{"compound": "Sc₅Ga₃N₈", "space_group": "P2/m, No. 10", "system": "Sn_Ga defect (site 2 of 2), 1 in 6", "method": "PET-OMAD-S+D3(BJ) (machine-learned potential)", "substitution energy [eV]": 0.9}